Computed values

Formula & Space group & System & Theory & Mean lateral strain ε$_{lat}$ [%] \\
\hline
ZnMgO$_2$ & #123 & -1% [110] uniaxial strain & r2SCAN & 0.319 \\
Al$_4$InP$_4$As & #160 & -1% [1$\bar{1}$00] uniaxial strain & r2SCAN & 0.255 \\
B$_2$NP & #115 & +2% [001] uniaxial strain & r2SCAN & -0.369 \\
Sc$_3$S$_2$ & #166 & +1.2% [0001] uniaxial strain & r2SCAN & -0.339 \\
VTa$_5$ & #123 & -3% [110] uniaxial strain & r2SCAN & 1.181 \\
InAlN2 & P3m1 & +1.5% uniaxial strain along [0001] & PBEsol & -0.367 \\
Al$_2$InN$_3$ & #164 & +1.6% [11$\bar{2}$0] uniaxial strain & r2SCAN & -0.332 \\
wurtzite zinc monoselenide & - & +0.5% [11$\bar{2}$0] uniaxial strain & r2SCAN & -0.144 \\
Hf$_2$CN$_4$ & #164 & -2% [0001] uniaxial strain & HSE06 & 0.590 \\
H$_3$SBr & #160 & +1.5% [1$\bar{1}$00] uniaxial strain & HSE06+D3 & -0.755 \\
PdBaGe$_3$ & #107 & -3% [110] uniaxial strain & r2SCAN & 0.941 \\
Sn$_2$Si$_2$Ge & #160 & -1.6% [0001] uniaxial strain & r2SCAN & 0.300 \\
NiFe$_2$Mn$_2$ & #107 & -0.5% [001] uniaxial strain & r2SCAN & 0.049 \\
Zn$_2$Mg$_2$S$_3$Se & #156 & -1% [11$\bar{2}$0] uniaxial strain & r2SCAN & 0.312 \\
Pb$_4$Mg$_3$S$_7$ & #166 & +1.5% [0001] uniaxial strain & r2SCAN & -0.481 \\
SnTi$_2$Sr$_3$O$_9$ & #164 & -3.6% [11$\bar{2}$0] uniaxial strain & r2SCAN & 0.966 \\
Al$_2$GaN$_3$ & #156 & -3% [0001] uniaxial strain & r2SCAN & 0.521 \\
Na2MgHgF6 & R3 & -1% uniaxial strain along [1-100] & r2SCAN & 0.392 \\
In2GaTeSe2 & P3m1 & -1.6% uniaxial strain along [11-20] & r2SCAN+D3(BJ) & 0.416 \\
GaInB$_2$N$_4$ & #121 & +1.6% [001] uniaxial strain & r2SCAN & -0.484 \\
2H-molybdenum(IV) telluride & #194 & -1% [0001] uniaxial strain & r2SCAN+rVV10 & 0.081 \\
BeHg3TeS3 & R3m & -2.4% uniaxial strain along [1-100] & HSE06 & 0.793 \\
Ni$_2$HfSi$_2$ & #139 & -1% [001] uniaxial strain & r2SCAN & 0.412 \\
Al$_3$CoPt$_2$ & #123 & +0.75% [110] uniaxial strain & r2SCAN & -0.255 \\